First-principles data

Compound & System & Theory & Remark & Result \\
\hline
reaction [AsO$_{2}$(OH)$_{2}$]⁻(aq) ⇌ [AsO$_{3}$(OH)]²⁻(aq) + H⁺(aq) & - & ωB97M-V/SMD//B3LYP-D4 with no outer waters and a literature proton hydration energy & this method missed its lab check; the method's mean absolute error on like measurements is 4.1 log units & dissociation constant (pKa, 25 °C) 12.2; standard reaction free energy ΔG° at 25 °C 69.6 kJ mol⁻¹ \\
dissociation step [VOCl$_{2}$(H$_{2}$O)$_{3}$]⁺ = [VOCl$_{2}$(OH)(H$_{2}$O)$_{2}$] + H⁺ (aqueous) & - & r²SCAN-D4/SMD//B3LYP-D4 with no outer waters and a literature proton hydration energy & the same calculation in ωB97M-V/SMD missed its lab check; the method's mean absolute error on like measurements is 4.0 log units & dissociation constant (pKa, 25 °C) -12.1 \\
loss of H⁺ from the monoanion H$_{3}$P$_{2}$O$_{7}$⁻ to form the dianion H$_{2}$P$_{2}$O$_{7}$²⁻ in water & ligand, in any protonation state: pyrophosphate & ωB97M-V/SMD//B3LYP-D4 with 12 explicit outer waters & the method's mean absolute error on like measurements is 1.1 log units; a species often fell apart among outer waters & dissociation constant (pKa, 25 °C) 2.3; standard reaction free energy ΔG° at 25 °C 13.1 kJ mol⁻¹ \\
loss of H⁺ from the monoanion C$_{5}$H$_{8}$NO$_{4}$⁻ to form the dianion C$_{5}$H$_{7}$NO$_{4}$²⁻ in water & ligand, in any protonation state: L-glutamate & PBE0-D3(BJ)/SMD//B3LYP-D4 with no outer waters and a literature proton hydration energy & the same calculation in ωB97M-V/SMD missed its lab check; the method's mean absolute error on like measurements is 3.8 log units & dissociation constant (pKa, 25 °C) 16.9 \\
reaction [Cu(C$_{2}$O$_{4}$)(H$_{2}$O)]⁻(aq) ⇌ [Cu(C$_{2}$O$_{4}$)(OH)]²⁻(aq) + H⁺(aq) & ligand, in any protonation state: oxalate & PBE0-D3(BJ)/SMD//B3LYP-D4 with 12 explicit outer waters & the same calculation in ωB97M-V/SMD missed its lab check; the method's mean absolute error on like measurements is 2.2 log units & dissociation constant (pKa, 25 °C) 9.1 \\
formation of the [In(C$_{6}$H$_{5}$O$_{7}$)(OH)(H$_{2}$O)$_{2}$]⁻ anion by H⁺ release from aqueous [In(C$_{6}$H$_{5}$O$_{7}$)(H$_{2}$O)$_{3}$] & ligand, in any protonation state: citrate & r²SCAN-D4/SMD//B3LYP-D4 with no outer waters and a literature proton hydration energy & the same calculation in ωB97M-V/SMD missed its lab check; the method's mean absolute error on like measurements is 4.0 log units & dissociation constant (pKa, 25 °C) 4.5 \\
acid dissociation [Ga(OH)$_{2}$(H$_{2}$O)$_{4}$]⁺(aq) ⇌ [Ga(OH)$_{3}$(H$_{2}$O)$_{2}$](aq) + H$_{2}$O + H⁺(aq) & - & ωB97M-V/C-PCM//B3LYP-D4 with no outer waters and a literature proton hydration energy & the same calculation in ωB97M-V/SMD missed its lab check & dissociation constant (pKa, 25 °C) -1.2 \\
the aqueous equilibrium [Ge(C2O4)(OH)3(H2O)]⁻ ⇌ [Ge(C2O4)(OH)4]²⁻ + H⁺ & ligand, in any protonation state: oxalate & r²SCAN-D4/SMD//B3LYP-D4 with no outer waters and a literature proton hydration energy & the same calculation in ωB97M-V/SMD missed its lab check; the method's mean absolute error on like measurements is 4.0 log units & dissociation constant (pKa, 25 °C) 6.9 \\
reaction [NbOCl(OH)2(H2O)2](aq) ⇌ [NbOCl(OH)3(H2O)]⁻(aq) + H⁺(aq) & - & r²SCAN-D4/SMD//B3LYP-D4 with 12 explicit outer waters & the same calculation in ωB97M-V/SMD missed its lab check; the method's mean absolute error on like measurements is 2.6 log units & dissociation constant (pKa, 25 °C) -0.2 \\
dissociation step [Ge(OH)(H$_{2}$O)$_{2}$]⁺ = [Ge(OH)$_{2}$(H$_{2}$O)] + H⁺ (aqueous) & - & r²SCAN-D4/SMD//B3LYP-D4 with 12 explicit outer waters & the same calculation in ωB97M-V/SMD missed its lab check; the method's mean absolute error on like measurements is 2.6 log units & dissociation constant (pKa, 25 °C) -0.2 \\
the aqueous equilibrium C4H5O4⁻ ⇌ C4H4O4²⁻ + H⁺ & ligand, in any protonation state: succinate & LC-ωPBE-D3(BJ)/SMD//B3LYP-D4 with no outer waters and a literature proton hydration energy & the same calculation in ωB97M-V/SMD missed its lab check; the method's mean absolute error on like measurements is 3.8 log units & dissociation constant (pKa, 25 °C) 10.3 \\
acid dissociation [Ru(C$_{6}$H$_{6}$O$_{7}$)(H$_{2}$O)$_{4}$]⁺(aq) ⇌ [Ru(C$_{6}$H$_{5}$O$_{7}$)(H$_{2}$O)$_{3}$](aq) + H$_{2}$O + H⁺(aq) & ligand, in any protonation state: citrate & ωB97M-V/SMD//B3LYP-D4 with no outer waters and a literature proton hydration energy & this method missed its lab check; the method's mean absolute error on like measurements is 4.1 log units & dissociation constant (pKa, 25 °C) -5.8; standard reaction free energy ΔG° at 25 °C -33.0 kJ mol⁻¹ \\
formation of the [Ti(C$_{2}$O$_{4}$)(OH)$_{3}$(H$_{2}$O)]⁻ anion by H⁺ release from aqueous [Ti(C$_{2}$O$_{4}$)(OH)$_{2}$(H$_{2}$O)$_{2}$] & ligand, in any protonation state: oxalate & ωB97M-V/SMD//B3LYP-D4 with no outer waters and a literature proton hydration energy & this method missed its lab check; the method's mean absolute error on like measurements is 4.1 log units & dissociation constant (pKa, 25 °C) -1.1; standard reaction free energy ΔG° at 25 °C -6.5 kJ mol⁻¹ \\
loss of H⁺ from the monoanion C$_{2}$H$_{3}$O$_{3}$⁻ to form the dianion C$_{2}$H$_{2}$O$_{3}$²⁻ in water & ligand, in any protonation state: glycolate & r²SCAN-D4/SMD//B3LYP-D4 with 12 explicit outer waters & the method's mean absolute error on like measurements is 2.0 log units & dissociation constant (pKa, 25 °C) 12.3 \\
the aqueous equilibrium [BaCl(H2O)7]⁺ + H2O ⇌ [BaCl(OH)(H2O)7] + H⁺ & - & ωB97M-V/C-PCM//B3LYP-D4 with no outer waters and a literature proton hydration energy & the same calculation in ωB97M-V/SMD missed its lab check & dissociation constant (pKa, 25 °C) 14.1 \\
acid dissociation [Sn(H$_{2}$O)$_{5}$]²⁺ ⇌ [Sn(OH)(H$_{2}$O)$_{3}$]⁺ + H$_{2}$O + H⁺ in water & - & ωB97M-V/SMD//B3LYP-D4 with 12 explicit outer waters plus a DLPNO-CCSD(T) correction found without them & the same calculation in ωB97M-V/SMD missed its lab check; the method's mean absolute error on like measurements is 1.9 log units & dissociation constant (pKa, 25 °C) 2.6 \\
reaction [MoO$_{3}$(OH)]⁻(aq) ⇌ [MoO$_{4}$]²⁻(aq) + H⁺(aq) & - & r²SCAN-D4/SMD//B3LYP-D4 with 12 explicit outer waters & the same calculation in ωB97M-V/SMD missed its lab check; the method's mean absolute error on like measurements is 2.6 log units & dissociation constant (pKa, 25 °C) 3.5 \\
formation of the [Ru(C$_{2}$H$_{5}$O$_{7}$P$_{2}$)(OH)(H$_{2}$O)$_{3}$]⁻ anion by H⁺ release from aqueous [Ru(C$_{2}$H$_{5}$O$_{7}$P$_{2}$)(H$_{2}$O)$_{4}$] & ligand, in any protonation state: 1-hydroxyethane-1,1-diphosphonate & r²SCAN-D4/SMD//B3LYP-D4 with 12 explicit outer waters & the same calculation in ωB97M-V/SMD missed its lab check; the method's mean absolute error on like measurements is 2.6 log units & dissociation constant (pKa, 25 °C) 4.2 \\
acid dissociation [Cu(NH$_{3}$)(H$_{2}$O)$_{2}$]⁺(aq) ⇌ [Cu(NH$_{3}$)(OH)](aq) + H$_{2}$O + H⁺(aq) & - & ωB97M-V/C-PCM//B3LYP-D4 with no outer waters and a literature proton hydration energy & the same calculation in ωB97M-V/SMD missed its lab check & dissociation constant (pKa, 25 °C) 7.0 \\
dissociation of [Ba(HO$_{2}$)(H$_{2}$O)$_{8}$]⁺ into [Ba(HO$_{2}$)(OH)(H$_{2}$O)$_{5}$], 2 H$_{2}$O and H⁺ in aqueous solution & ligand, in any protonation state: peroxide & PBE0-D3(BJ)/SMD//B3LYP-D4 with 12 explicit outer waters & the same calculation in ωB97M-V/SMD missed its lab check; the method's mean absolute error on like measurements is 2.2 log units & dissociation constant (pKa, 25 °C) 16.1 \\
formation of the [TiO(C$_{2}$H$_{4}$NO$_{2}$)(OH)$_{2}$(H$_{2}$O)]⁻ anion by H⁺ release from aqueous [Ti(C$_{2}$H$_{4}$NO$_{2}$)(OH)$_{3}$(H$_{2}$O)] & ligand, in any protonation state: glycinate & ωB97M-V/C-PCM//B3LYP-D4 with no outer waters and a literature proton hydration energy & the same calculation in ωB97M-V/SMD missed its lab check & dissociation constant (pKa, 25 °C) 9.5 \\
[RuF(H2O)5]²⁺(aq) ⇌ [RuF(OH)(H2O)4]⁺(aq) + H⁺(aq) & - & ωB97M-V/SMD//B3LYP-D4 with no outer waters and a literature proton hydration energy & this method missed its lab check; the method's mean absolute error on like measurements is 4.1 log units & dissociation constant (pKa, 25 °C) -3.0; standard reaction free energy ΔG° at 25 °C -17.3 kJ mol⁻¹ \\
the aqueous equilibrium [Ni(SO4)(H2O)5] ⇌ [Ni(SO4)(OH)(H2O)4]⁻ + H⁺ & ligand, in any protonation state: sulfate & PBE0-D3(BJ)/SMD//B3LYP-D4 with 12 explicit outer waters & the same calculation in ωB97M-V/SMD missed its lab check; the method's mean absolute error on like measurements is 2.2 log units & dissociation constant (pKa, 25 °C) 8.5 \\
acid dissociation [Ru(C$_{2}$HO$_{4}$)(H$_{2}$O)$_{5}$]²⁺ ⇌ [Ru(C$_{2}$O$_{4}$)(H$_{2}$O)$_{4}$]⁺ + H$_{2}$O + H⁺ in water & ligand, in any protonation state: oxalate & r²SCAN-D4/SMD//B3LYP-D4 with no outer waters and a literature proton hydration energy & the same calculation in ωB97M-V/SMD missed its lab check; the method's mean absolute error on like measurements is 4.0 log units & dissociation constant (pKa, 25 °C) -9.1 \\
dissociation step [Co(HSO$_{4}$)(H$_{2}$O)$_{5}$]⁺ = [Co(SO$_{4}$)(H$_{2}$O)$_{5}$] + H⁺ (aqueous) & ligand, in any protonation state: sulfate & ωB97M-V/SMD//B3LYP-D4 with 12 explicit outer waters & this method missed its lab check; the method's mean absolute error on like measurements is 1.6 log units & dissociation constant (pKa, 25 °C) -2.9; standard reaction free energy ΔG° at 25 °C -16.3 kJ mol⁻¹ \\
reaction C$_{6}$H$_{10}$NO$_{6}$⁺(aq) ⇌ C$_{6}$H$_{9}$NO$_{6}$(aq) + H⁺(aq) & ligand, in any protonation state: nitrilotriacetate & ωB97M-V/SMD//B3LYP-D4 with 12 explicit outer waters plus a DLPNO-CCSD(T) correction found without them & the method's mean absolute error on like measurements is 1.0 log units; a structure keeps a stray imaginary mode & dissociation constant (pKa, 25 °C) 1.6 \\
loss of H⁺ from [Ga(CH$_{3}$N$_{5}$)(OH)(H$_{2}$O)$_{4}$]²⁺ to form [Ga(CH$_{3}$N$_{5}$)(OH)$_{2}$(H$_{2}$O)$_{3}$]⁺ in aqueous solution & ligand, in any protonation state: 5-aminotetrazolate & LC-ωPBE-D3(BJ)/SMD//B3LYP-D4 with no outer waters and a literature proton hydration energy & the same calculation in ωB97M-V/SMD missed its lab check; the method's mean absolute error on like measurements is 4.1 log units & dissociation constant (pKa, 25 °C) 4.0 \\
aqueous equilibrium C6H20N4²⁺ ⇌ C6H19N4⁺ + H⁺ & ligand, in any protonation state: triethylenetetramine & r²SCAN-D4/SMD//B3LYP-D4 with 12 explicit outer waters & the method's mean absolute error on like measurements is 2.0 log units & dissociation constant (pKa, 25 °C) 5.1 \\
aqueous dissociation ([Pb(C$_{2}$H$_{3}$N$_{3}$)(H$_{2}$O)$_{5}$]^2+ = [Pb(C$_{2}$H$_{2}$N$_{3}$)(H$_{2}$O)$_{3}$]^+ + 2 H$_{2}$O + H^+) & ligand, in any protonation state: 1,2,4-triazole & DLPNO-CCSD(T)/CBS//B3LYP-D4 plus ωB97M-V/SMD solvation with no outer waters and a literature proton hydration energy & the same calculation in ωB97M-V/SMD missed its lab check; the method's mean absolute error on like measurements is 4.4 log units & dissociation constant (pKa, 25 °C) 3.3 \\
the aqueous equilibrium [Co(NH3)4(H2O)2]³⁺ ⇌ [Co(NH3)4(OH)(H2O)]²⁺ + H⁺ & - & ωB97M-V/SMD//B3LYP-D4 with 12 explicit outer waters & this method missed its lab check; the method's mean absolute error on like measurements is 1.6 log units & dissociation constant (pKa, 25 °C) 5.1; standard reaction free energy ΔG° at 25 °C 29.2 kJ mol⁻¹ \\
formation of the [Ge(C$_{6}$H$_{4}$O$_{2}$)(OH)$_{3}$]⁻ anion by H⁺ release from aqueous [Ge(C$_{6}$H$_{4}$O$_{2}$)(OH)$_{2}$(H$_{2}$O)] & ligand, in any protonation state: catecholate & LC-ωPBE-D3(BJ)/SMD//B3LYP-D4 with no outer waters and a literature proton hydration energy & the same calculation in ωB97M-V/SMD missed its lab check; the method's mean absolute error on like measurements is 4.1 log units & dissociation constant (pKa, 25 °C) 2.3 \\
H⁺ release from C$_{3}$H$_{7}$NO$_{2}$S forming C$_{3}$H$_{6}$NO$_{2}$S⁻ in aqueous medium & ligand, in any protonation state: L-cysteinate & ωB97M-V/C-PCM//B3LYP-D4 with no outer waters and a literature proton hydration energy & the same calculation in ωB97M-V/SMD missed its lab check & dissociation constant (pKa, 25 °C) 9.2 \\